DFT results

At the PBE level, tetragonal Ti4NbN5 (100) in I4/m (10.2 Å film) shows a vacuum work function of 3.0 eV.